Crystal, Space group, System, Functional, Antimony Bader net charge at a total defect charge of +1 [e], Antimony Bader net charge at a total defect charge of -1 [e], Antimony Bader net charge at a total defect charge of -2 [e], Antimony Bader net charge at a total defect charge of -3 [e]
Si2CN4, Aea2, Sb_C center, r²SCAN, 1.95, 1.44, 0.99, 1.27